According to B3LYP-D4/C-PCM with 12 explicit outer waters, [Ta(C5H9NO2)(OH)5] in aqueous solution (octahedral, singlet, ligand bound by 1 carboxyl O, protonated at amine N; ligand, in any protonation state: L-prolinate) has a mean bond length from Ta to the ligand's carboxyl O of 2.161 Å, a mean bond length from Ta to hydroxide of 1.980 Å, a number of hydrogen bonds donated to the outer waters of 6 and a number of hydrogen bonds accepted from the outer waters of 6.